DFT results

With RPBE, we obtain for diffusion of the interstitial H along the (131) twin boundary in C54 TiSi2 (with a the shortest axis and c the longest) (remark: not checked against measurements) a defect segregation energy with respect to bulk TiSi2 (negative = bound) of -0.28 eV.